AgCd2GaSe4 [I-42m], (110) surface, ending in AgGaSe2 over Se, from the bulk band edges
functional: r²SCAN+rVV10
electron affinity: 4.9 eV